DFT results

With HSE06 (partly with r2SCAN force constants) + T-matrix, we obtain for C-site Br in 3C-silicon carbide [No. 216] (charge +1) (remark: not checked against measurements; the defect's scattering is probably a little low; a charged defect's resonance can depend on the cell's size; from a small supercell, whose images affect the defect strongly) a first (lowest) phonon-scattering resonance frequency, from phase shifts, whether sharp or broad of 4.5 THz.
With PBEsol on HSE06 geometries, we obtain for the Hf-S pair (Hf_Si–S_O) in quartz (silicon dioxide) [No. 154] (charge +3, spin 1/2, about C1 symmetry, nucleus: O with 2 Si at 1.62 to 1.63 Å, 2.78 Å from the atom with the most spin) an isotropic ¹⁷O HFCC of -16.8 MHz, a ¹⁷O anisotropic HFCC A_aniso (A∥ = A_iso + 2A_aniso) of -7.25 MHz, a ¹⁷O quadrupole coupling constant of -4.91 MHz and a net unpaired spin inside the atomic Voronoi polyhedron of 0.049 electrons.
Calculations on the aqueous cleavage of the Ge-Se bond of GeH2(OH)-SeGeH3 (a cluster model of GeSe) by H3PO4 (3 further explicit waters, etchant at 1 mol/L, direct path with no adduct) with B3LYP-D4/C-PCM (remark: this method missed its lab check; rough, as its top isn't a saddle) yield a Gibbs free energy increase at 25 °C between the two points that define the ωB97M-V barrier of 85.7 kJ mol⁻¹.
With r2SCAN ΔSCF on r2SCAN+rVV10 geometries, we obtain for a C atom (in C5H5Mg; bonded to H and 2 C, and to Si of the surface; one of 2 alike) of reacted MgCp2 (split into C5H5Mg (on N and Si) and C5H5 (on Si)) on clean β-Si₃N₄(0001) surface (coverage 0.67 per nm²) (remark: not checked against measurements; the surface is metastable, as it has a lower form; other products may be lower) a C 1s CLS (zero at C attached to H, 2 C and Mg in gas-phase Mg(Cp)2) of 0.15 eV, an initial-state term of the C 1s core-level shift versus C with H, 2 C and Mg neighbours in MgCp2 vapour of 1.48 eV and a ΔBE_final(C 1s) vs. C bonded to H, 2 C and Mg in gas-phase Mg(C5H5)2 of -1.33 eV.
Calculations on the gas-phase ion-pair formation e⁻ + LaH(tBu)2 → La(tBu)2⁺ + H⁻ + e⁻ with PBE0-D3(BJ)//ωB97X-D3(BJ) (remark: not checked against measurements) yield a thermochemical reaction threshold ΔE(0 K) of 6.72 eV.
With r2SCAN, we obtain for Ga_i in amorphous TaC (relaxed from the largest voids, mean over sites) (remark: not checked against measurements; a learned potential made the glass; the glass settled further at some sites; an estimate, as the glass settled further at some sites) a formation energy in the Ga-rich limit (bulk Ga reference) of 0.51 eV.
With TASK, we obtain for Al on Hf's site near the interface of monoclinic HfO2(001) on amorphous SiO2 (0.6 Å into the monoclinic HfO2 from interface 2, at a site bonded to 7 O) (remark: one site in one model; shallow levels aren't counted) a stable charge q for E_F at the VBM of monoclinic HfO₂ of 0.00 e and a most stable charge state with the Fermi level at the conduction-band minimum of monoclinic HfO₂ of -1 e.
Calculations on Si randomly substituted for Al in tetragonal copper dialuminide [No. 140] (2.9 per 100 lattice sites, or 4% of the Al sites, atoms at rest, averaged over directions) with PBEsol + Kubo-Greenwood (remark: the extrapolation to zero broadening is over 20% unsure; may be somewhat high, as the method gives the perfect crystal a resistivity too) yield a ρ_0 of 4.4 micro-ohm cm and a ρ_res/c (c = defect concentration) of 1.5 μΩ cm per % of sites.
Calculations on Rh-site Mn in cubic rhodium aluminide [No. 221] with r2SCAN yield a Bader charge on Mn of -1.53 e, a local magnetic moment on Mn of 0 Bohr magnetons, a relaxation volume of -2.9 Å³, a d_min(Mn-Al) of 2.51 Å and a d_min(Mn-Rh) of 3.00 Å.
With HSE06, we obtain for N_O near the a-HfO₂/a-InGaZn₄O₇ interface (2.9 Å into the amorphous InGaZn4O7 from interface 2, at a site bonded to 1 Ga + 3 Zn) (remark: one site in one model; one charge is only metastable; the glass itself may hold the carrier; includes a wider rearrangement of the stack; not converged with the cell's size; its depth differs with its charge; this method missed its lab check; includes rebonding) a vertical charge transition level above the VBM of amorphous InGaZn₄O₇ (charge +2 → +3) of 0.19 eV, an E(q = +3, geometry of q = +2) − E(q = +3, relaxed geometry) of 2.40 eV and a configuration coordinate displacement ΔQ for the +3/+2 transition of 24.3 amu^½ Å.
Calculations on Pt on Si's site next to Sn on Si's site in diamond cubic Si [Fd-3m] (charge -1, spin 1/2, about C1 symmetry) with r2SCAN on HSE06 geometries (remark: sensitive to the k-mesh) yield a total platinum spin population of 0.21 electrons, a total silicon spin population of 0.78 electrons and a total tin spin population of 0.01 electrons.
Calculations on substitutional Si on the As site at a perfect screw dislocation in cubic gallium(III) arsenide [No. 216] (Burgers vector 1/2⟨110⟩, line along ⟨110⟩, core structure: glide set, reconstructed with a double period, one defect per 16.0 Å of line) with HSE06 on r2SCAN geometries (remark: not checked against measurements) yield a most stable charge state at the dislocation core with the Fermi level at mid-gap of -1 e, a stable q (bulk site, E_F − E_V = E_g/2) of -1 e and a core-site defect level (+1/-1) above bulk E_v of 0.46 eV.
Calculations on a surface Ti atom (bonded to 5 O, and to Cl of the adsorbate; 1.6 Å below the adsorbate-free surface's top heavy atom; one of 2 alike) beside intact adsorbed Si(nPr)Cl3 on hydroxylated anatase TiO₂(001) slab with 4.7 terminally bound OH per nm² of surface (coverage 0.78 per nm²) with r2SCAN on r2SCAN+rVV10 geometries (remark: the real surface's full reconstruction is left out) yield a Bader effective charge of titanium in the ground state of 2.29 e, a final-state Bader charge of Ti, including the core-hole charge of 2.07 e and a range of initial-state Ti 2p3/2 core-level shifts among like atoms (max − min) of 0.33 eV.
With ωB97M-V//ωB97X-D3(BJ), we obtain for the gas-phase dissociation of the loosely bound Cr(CO)₅(OH₂)⁻ complex into Cr(CO)₅⁻ and H₂O (remark: not checked against measurements) a dissociation energy (T = 0 K) of 0.29 eV.
Calculations on the Sc_Ni substitutional defect 0.7 Å beneath the Ni-terminated (100) surface of δ-Ni₂Si (axes b < a < c, Sc relaxes off the site) with r2SCAN+rVV10 on rescaled rev-vdW-DF2 geometries (remark: the same calculation in rev-vdW-DF2 missed its lab check on pure metals; the clean slab may be magnetic; run without spin, though it may be magnetic) yield a substitution energy of Sc for Ni relative to solid Sc and ferromagnetic bulk Ni of -0.30 eV.
Calculations on Zr at the coincidence interface of Ru(0001) with Si-terminated 3C-SiC(111) (most stable site, one solute atom per 0.76 nm², matched at 4:3 surface cells, rotated by 30°, SiC strained by 1.4% and 1.4%) with r2SCAN (remark: an idealized interface, with no sites tried inside the SiC) yield a shortest Zr-C distance from the solute of 2.47 Å, a shortest Zr-Ru distance from the solute of 2.72 Å, a shortest Zr-Si distance from the solute of 2.78 Å, a Bader charge of the Zr solute of 1.64 e, a Hirshfeld-projected local moment on the Zr impurity atom of 0.00 Bohr magnetons and a Voronoi cell volume of the Zr solute of 15.1 Å³.